Computed values

When GaN (P63mc) with Sn on 2.78% of the N sites (1.2×10²¹ cm⁻³) (periodic array of neutral dopants, at the undoped r2SCAN lattice, no spin-orbit coupling) is calculated with HSE06 on r²SCAN geometries (remark: not checked against measurements), the theoretical mean position of the lowest impurity band in the majority spin channel within the gap above E_VBM is 1.15 eV, the theoretical lower band edge of the lowest impurity band in the majority-spin channel inside the gap, above the valence-band top is 1.09 eV, the theoretical top of the lowest majority-spin impurity-derived gap band above Ev is 1.38 eV, the occupancy of the lowest majority-spin impurity band in the band gap is 100 %, the localisation on the Sn atom of the lowest majority-spin in-gap impurity band is 37 % and the weight on atoms neighboring Sn of the lowest majority-spin impurity band in the band gap is 26 %.

When HfS2 (P-3m1) with V replacing 4.17% of the Hf atoms, i.e. 6.2×10²⁰ V atoms per cm³ (layered bulk crystal, periodic neutral dopants, pristine r2SCAN+rVV10 cell, no SOC) is calculated with LAK on r²SCAN+rVV10 geometries (remark: not checked against measurements), the theoretical mean position of the lowest impurity band in the majority spin channel within the gap above E_VBM is 0.14 eV, the theoretical lower band edge of the lowest impurity band in the majority-spin channel inside the gap, above the valence-band top is 0.08 eV, the theoretical top of the lowest majority-spin impurity-derived gap band above Ev is 0.20 eV, the occupancy of the lowest majority-spin impurity band in the band gap is 50 %, the localisation on the V atom of the lowest majority-spin in-gap impurity band is 71 % and the weight on atoms neighboring V of the lowest majority-spin impurity band in the band gap is 14 %.